Simulation summary

1. thermal ALD of Ru on Ru(10-11) using Ru(tmm)(CO)₃ and HCOOH, doses: 10 Pa for 2 s then 100 Pa for 10 s, with 5 s purges, tmm: trimethylenemethane: a mean-field microkinetic model on optB88-vdW//rev-vdW-DF2 (worse than guessing on published processes) (remark: this model missed its lab check; the model has no sink for the precursor's carbon, so any that stays limits growth; self-limited growth, with solid C favoured) net Ru growth per cycle (300 °C) 2.5 atoms/nm²